DFT results

Q: What does DFT (r2SCAN) give for TiAlO3 in Pnma (+3% biaxial strain in the (001) plane)?
A: The net magnetic moment is 0.20 μB/atom.

Task: estimate the PBE0 result for Cs2LiCrBr6 in P-3m1 (spins up-up-down).
Answer: net magnetic moment 0.10 μB/atom

Task: estimate the hybrid DFT (HSE06) result for SnGd in Pm-3m (lattice fixed to that of LaSn).
Answer: net magnetic moment 3.71 μB/atom

Task: estimate the PBEsol+SOC result for MgVCo4Ga2 in P4/mmm.
Answer: net magnetic moment 0.13 μB/atom

Task: estimate the DFT (PBEsol) result for Ni₅Co₂Fe₅ in C2/m ([010], [001] shear strain component = +1.12%).
Answer: net magnetic moment 1.61 μB/atom

Q: What does SOGGA give for MoCsSO₆ in P312?
A: The net magnetic moment is 0.03 μB/atom.

Q: What does DFT (r2SCAN) give for TiMnIrPt in Pmmm?
A: The net magnetic moment is 0.96 μB/atom.

Task: estimate the DFT-LDA result for Mn₃CdSe₂Te₂ in R3m (at 1 GPa) (remark: not the ground state).
Answer: net magnetic moment 1.84 μB/atom

Q: What does hybrid DFT (HSE06) give for Pb2MnMoO6 in I4/m (remark: doubtful)?
A: The net magnetic moment is 0.31 μB/atom.

Q: What does DFT (r2SCAN) give for Mn2IrCo2PdGa2 in Fmm2?
A: The net magnetic moment is 1.27 μB/atom.

Q: What does BLYP give for NiFeTaTi in F-43m?
A: The net magnetic moment is 0.07 μB/atom.

Q: What does PBEsol+SOC give for Fe₂UP₂ in P4/nmm (+1.5% (001) biaxial strain)?
A: The net magnetic moment is 0.01 μB/atom.

Q: What does DFT (PBEsol) give for CoPd3In2 in Cm (on the lattice of CoCu3In2)?
A: The net magnetic moment is 0.20 μB/atom.

Task: estimate the rMGGAC result for VRe₂S₄Se₂ in P3m1 (remark: doubtful: the cells may be in different spin or electronic states, so their differences needn't come from the stated change).
Answer: net magnetic moment 0.03 μB/atom

Task: estimate the vdW-DF-cx result for RuBaO₄ in I4₁/amd.
Answer: net magnetic moment 0.00 μB/atom

Q: What does MS-PBEl give for manganese disulfide in P6₃mc (parallel spin configuration)?
A: The net magnetic moment is 1.00 μB/atom.